Compound; Symmetry; Theory; Formation energy [eV/atom]
pyrochlore In2Ru2O7; -; r2SCAN; -1.4
RaAg2GeS4; No. 121; r2SCAN; -0.9